Computed values

initially clean Si(111)-(2×2) adatom–rest-atom surface after adsorption of 15.6 H atoms per nm², removal of one surface atom as SiH4(g), periodic surface cell, 1.53 nm² in area | rev-vdW-DF2//r2SCAN+rVV10 (remark: not checked against measurements; a rebuilt layer, which a real surface needn't reach; an upper bound) | ΔE_rem (minimum over sites found, any ligands supplied by the surface) 0.77 eV